Calculated properties

Q: What does DFT-LDA give for Cu$_{2}$InScO$_{4}$ in C2/m?
A: The formation energy from the elements is -1.94 eV/atom.

Task: estimate the PET-OMAD-S (machine-learned potential) result for ordered AgI$_{0.75}$Cl$_{0.25}$ in Pm$\bar{3}$m.
Answer: formation energy from the elements -0.28 eV/atom

Q: What does RPA@r2SCAN give for ordered Zr$_{0.5}$Ti$_{0.5}$O in P321?
A: The formation energy from the elements is -2.75 eV/atom.

Q: What does DFT (PBEsol) give for CdHg4SeS2Te2 in Cm?
A: The formation energy from the elements is -0.22 eV/atom.

Task: estimate the DFT (PBEsol) result for BaRhO$_{6}$I in P312.
Answer: formation energy from the elements -1.28 eV/atom

Q: What does DFT (PBEsol) give for Ti$_{6}$Al$_{2}$N in P$\bar{3}$m1?
A: The formation energy from the elements is -0.71 eV/atom.

Q: What does BEEF-vdW give for Hf3ZrN in Pm-3m?
A: The formation energy from the elements is -0.68 eV/atom.

Task: estimate the DFT (PBEsol) result for Sr$_{3}$Sc$_{2}$O$_{6}$ in I4/mmm.
Answer: formation energy from the elements -3.18 eV/atom

Q: What does TM give for In$_{2}$AsAlSb$_{4}$ in Pm?
A: The formation energy from the elements is 0.11 eV/atom.

Q: What does PET-OMat-S (machine-learned potential) give for BaMgAu$_{2}$Ga in I$\bar{4}$m2?
A: The formation energy from the elements is -0.61 eV/atom.

Task: estimate the DFT (PBEsol) result for ZnGe$_{2}$ in Fm$\bar{3}$m.
Answer: formation energy from the elements 0.20 eV/atom

Task: estimate the r2SCAN+rVV10 result for YNi$_{4}$Sn in Cmmm.
Answer: formation energy from the elements -0.38 eV/atom

Q: What does AM05 give for TiW$_{2}$Ga in P4/mmm (remark: doubtful: it includes the strain energy of another functional's geometry)?
A: The formation energy from the elements is -0.05 eV/atom.

Task: estimate the r2SCAN meta-GGA result for La$_{6}$N$_{4}$SeS in C2/m.
Answer: formation energy from the elements -1.82 eV/atom

Q: What does SevenNet-l3i5+D3(BJ) (machine-learned potential) give for Hg$_{4}$SeS$_{2}$Te in Pm?
A: The formation energy from the elements is -0.15 eV/atom.

Q: What does TPSS give for NbCu in P4/mmm?
A: The formation energy from the elements is 0.10 eV/atom.

Task: estimate the PET-OMat-S (machine-learned potential) result for Sr$_{2}$LaSi$_{6}$ in P6/mmm.
Answer: formation energy from the elements -0.41 eV/atom

Task: estimate the PET-OMat-S (machine-learned potential) result for PdPt5 in C2/m.
Answer: formation energy from the elements -0.02 eV/atom

Q: What does rVV10 give for Ta$_{2}$CAs in R3m?
A: The formation energy from the elements is -0.43 eV/atom.

Q: What does r2SCAN+SOC give for SbGa$_{2}$Al$_{3}$As$_{6}$ in P3m1?
A: The formation energy from the elements is -0.36 eV/atom.

Task: estimate the DFT (PBEsol) result for KLi$_{2}$Sb in Fm$\bar{3}$m.
Answer: formation energy from the elements -0.52 eV/atom

Task: estimate the DFT (PBEsol) result for TaSi in Cmcm.
Answer: formation energy from the elements -0.48 eV/atom

Q: What does rVV10 give for ordered Hf$_{0.5}$Zr$_{0.5}$Br$_{4}$ in P2?
A: The formation energy from the elements is -1.69 eV/atom.

Task: estimate the SevenNet-l3i5+D3(BJ) (machine-learned potential) result for LuScS$_{2}$BrCl in Pmm2.
Answer: formation energy from the elements -2.15 eV/atom